Simulation summary

gallium aluminum phosphide Ga₂AlP₃ in I-4m2; PBEsol; formation enthalpy: -0.46 eV atom⁻¹
ordered Mo₀.₅W₀.₅Te₂ in C2/m; LDA (remark: doubtful: it includes the strain energy of another functional's geometry); formation enthalpy: -0.15 eV atom⁻¹